| compound | symmetry | system | functional | remark | result |
|---|---|---|---|---|---|
| trigonal yttrium oxyfluoride | - | niobium replacing yttrium | DD-RSH-CAM | - | emission FWHM at 300 K for hole capture in charge state +1 0.85 eV |
| magnesium zinc selenide MgZnSe2 | P-4m2, no. 115 | chromium replacing zinc, alloy with ordered site occupancies | HSE06 | this method missed its lab check on levels | full width at half maximum of the emission band at 300 K for electron capture at charge +1 0.36 eV |
| indium aluminum arsenide InAl3As4 | P-43m, no. 215 | germanium replacing aluminum, alloy with ordered site occupancies | DD-RSH-CAM | this method missed its lab check on levels | emission FWHM at 300 K for hole capture in charge state 0 0.26 eV |